{"formula": "rutile tin(IV) oxide", "case": "Si atom occupying a Sn lattice site, charge +1, spin 1/2, about C2v symmetry, nucleus: Sn with 6 O at 2.06 to 2.09 Å, 4.87 Å from the atom with the most spin, mean of 4 alike", "xc": "HSE06", "Voronoi spin population of the atom [electrons]": 0.000}
{"formula": "zinc-blende Si0.5Ge0.5", "case": "H interstitial paired with a P atom occupying a Si lattice site, an ordered alloy, charge +1, spin 1/2, about C3v symmetry, nucleus: Ge with 4 Si at 2.39 to 2.40 Å, 3.62 Å from the atom with the most spin, mean of 3 alike", "xc": "DD-PBE0 on HSE06 geometries", "remark": "this charge is never the stable one", "Voronoi spin population of the atom [electrons]": 0.023}
{"formula": "4H-SiC", "sg": "P63mc", "case": "interstitial C next to interstitial F, 4H polytype, charge -2, spin 1/2, about Cs symmetry, nucleus: Si with 4 C at 1.84 to 1.89 Å, 4.39 Å from the atom with the most spin, mean of 2 alike", "xc": "PBEsol on HSE06 geometries", "Voronoi spin population of the atom [electrons]": 0.016}
{"formula": "bixbyite In2O3", "sg": "Ia-3", "case": "vacancy of In next to a vacancy of O, charge 0, spin 1/2, on the In site with 6 O at a mean 2.19 Å, about C1 symmetry, nucleus: In with 6 O at 2.05 to 2.28 Å, 2.28 Å from the atom with the most spin", "xc": "HSE06", "remark": "this charge is never the stable one", "Voronoi spin population of the atom [electrons]": -0.005, "s-orbital spin population in the atom's PAW sphere [electrons]": -0.002, "p-projected spin magnetization within the atom's PAW sphere [electrons]": -0.005, "d contribution to the site's PAW-sphere spin magnetisation [electrons]": -0.001}
{"formula": "α-aluminum(III) oxide", "sg": "R-3c", "case": "N atom occupying an O lattice site paired with a C atom occupying an Al lattice site, charge +1, spin 1/2, about C1 symmetry, nucleus: C with 2 O at 1.31 Å and 1 N at 1.33 Å, part of the defect, 1.33 Å from the atom with the most spin", "xc": "r²SCAN on HSE06 geometries", "remark": "this charge is never the stable one", "Voronoi spin population of the atom [electrons]": 0.005}
{"formula": "monoclinic hafnium(IV) oxide", "sg": "P2_1/c", "case": "N atom occupying an O lattice site paired with an Al atom occupying a Hf lattice site, charge +1, spin 1/2, on the O site with 3 Hf at a mean 2.08 Å, about C1 symmetry, nucleus: Hf with 6 O at 2.06 to 2.24 Å and 1 N at 2.14 Å, 2.14 Å from the atom with the most spin", "xc": "PBEsol on HSE06 geometries", "remark": "this charge is never the stable one", "Voronoi spin population of the atom [electrons]": -0.005}
{"formula": "elemental silicon (Si)", "case": "Co interstitial paired with substitutional B, charge 0, spin 1, about C3v symmetry, nucleus: Co with 1 B at 2.17 Å and 9 Si at 2.44 to 2.79 Å, part of the defect and with the most spin", "xc": "PBEsol on HSE06 geometries", "Voronoi spin population of the atom [electrons]": 1.287}
{"formula": "InGaZnO4", "sg": "P2/m", "case": "Sn on Ga's site next to interstitial F, Ga and Zn ordered in rows, charge +1, spin 1/2, about Cs symmetry, nucleus: Ga with 5 O at 1.90 to 2.01 Å, 2.01 Å from the atom with the most spin", "xc": "r²SCAN on HSE06 geometries", "Voronoi spin population of the atom [electrons]": -0.010}
{"formula": "β-trisilicon tetranitride", "sg": "P6_3/m", "case": "interstitial Si, charge -1, spin 1/2, about Cs symmetry, nucleus: Si with 4 N at 1.72 to 1.80 Å, 2.84 Å from the atom with the most spin, mean of 2 alike", "xc": "HSE06", "Voronoi spin population of the atom [electrons]": 0.018, "s-orbital spin population in the atom's PAW sphere [electrons]": 0.001, "d contribution to the site's PAW-sphere spin magnetisation [electrons]": 0.003}
{"formula": "ordered Hf0.5Zr0.5O2", "sg": "Pc", "case": "Ti atom occupying a Hf lattice site, polar orthorhombic phase, Hf and Zr in alternate (001) planes, charge -1, spin 1/2, about C1 symmetry, nucleus: Zr with 7 O at 2.05 to 2.25 Å, 3.42 Å from the atom with the most spin", "xc": "PBEsol on HSE06 geometries", "Voronoi spin population of the atom [electrons]": 0.010}
{"formula": "HfSiO4", "sg": "I41/amd", "case": "Si on Hf's site, charge +1, spin 1/2, about C1 symmetry, nucleus: Si with 5 O at 1.74 to 1.87 Å and 1 Si at 2.54 Å, part of the defect, 3.05 Å from the atom with the most spin", "xc": "PBEsol on HSE06 geometries", "remark": "a lower, rearranged state exists", "Voronoi spin population of the atom [electrons]": -0.001}
{"formula": "A-type lanthanum sesquioxide", "case": "missing La atom paired with a N atom occupying an O lattice site, charge +1, spin 1/2, on the O site with 4 La at a mean 2.39 Å, about C1 symmetry, nucleus: La with 7 O at 2.35 to 2.68 Å and 1 N at 3.24 Å, 3.24 Å from the atom with the most spin", "xc": "r²SCAN on HSE06 geometries", "Voronoi spin population of the atom [electrons]": 0.005}
{"formula": "sinoite (disilicon dinitride oxide)", "case": "Cu atom occupying a Si lattice site, charge -2, spin 1/2, about C1 symmetry, nucleus: Si with 1 O at 1.57 Å and 3 N at 1.74 to 1.75 Å, 3.02 Å from the atom with the most spin", "xc": "DD-PBE0 on HSE06 geometries", "Voronoi spin population of the atom [electrons]": 0.004}
{"formula": "baddeleyite (zirconium(IV) oxide)", "case": "H interstitial paired with a H interstitial, charge -1, spin 1/2, about C1 symmetry, nucleus: Zr with 7 O at 2.11 to 2.29 Å and 1 H at 2.40 Å, with the most spin", "xc": "PBEsol on HSE06 geometries", "remark": "this charge is never the stable one", "Voronoi spin population of the atom [electrons]": 0.287}
{"formula": "indium monophosphide (InP)", "case": "missing In atom, charge -1, spin 1, about C2v symmetry, nucleus: P with 4 In at 2.56 to 2.57 Å, 4.09 Å from the atom with the most spin, mean of 4 alike", "xc": "HSE06", "remark": "a lower, rearranged state exists; the ground state is unsure", "Voronoi spin population of the atom [electrons]": 0.041, "s-orbital spin population in the atom's PAW sphere [electrons]": 0.002, "p-projected spin magnetization within the atom's PAW sphere [electrons]": 0.024}
{"formula": "gallium mononitride (GaN)", "case": "Ni interstitial, charge +1, spin 1/2, about Cs symmetry, nucleus: Ni with 3 N at 1.92 to 1.98 Å and 6 Ga at 2.31 to 2.46 Å, part of the defect and with the most spin", "xc": "r²SCAN on HSE06 geometries", "Voronoi spin population of the atom [electrons]": 0.794}
{"formula": "α-quartz SiO2", "sg": "P3221", "case": "N on O's site next to P on Si's site, charge -1, spin 1/2, about C1 symmetry, nucleus: P with 1 N at 1.56 Å and 3 O at 1.65 to 1.79 Å, part of the defect and with the most spin", "xc": "HSE06", "remark": "this charge is never the stable one", "Voronoi spin population of the atom [electrons]": 0.487, "s-orbital spin population in the atom's PAW sphere [electrons]": 0.127, "p-projected spin magnetization within the atom's PAW sphere [electrons]": 0.173, "d contribution to the site's PAW-sphere spin magnetisation [electrons]": 0.032}
{"formula": "rutile titanium(IV) oxide", "case": "missing O atom, charge +1, spin 1/2, about Cs symmetry, nucleus: Ti with 5 O at 1.75 to 1.98 Å, 2.84 Å from the atom with the most spin", "xc": "DD-PBE0 on HSE06 geometries", "remark": "the defect's images may have set the spin's place; its structure isn't quite that of the measured centre", "Voronoi spin population of the atom [electrons]": 0.073}